First-principles data

## OsAl [Pm-3m], 0.2 at.% excess Os
PBEsol + dilute-defect thermodynamics results
remark: the same calculation in r2SCAN missed its lab check on diffusion in compounds; a lower path may exist
effective activation energy for diffusion via the Os antisite-vacancy pair at 300 °C (formation + migration): 3.76 eV
Q_eff for diffusion via divacancies at 300 °C, E_f + Em: 6.01 eV
Q_eff (300 °C, Al interstitial, formation + migration): 6.79 eV